Simulation summary

Formula  Symmetry  Case  Theory  Workfunction [eV]
NiAu2Zn  -  (110) film, about 8 Å thick, with Ag for the outermost Au  r²SCAN  4.5
Zr2NiCu  P21/m  (010) surface, 4.1 Å film  HSE  3.9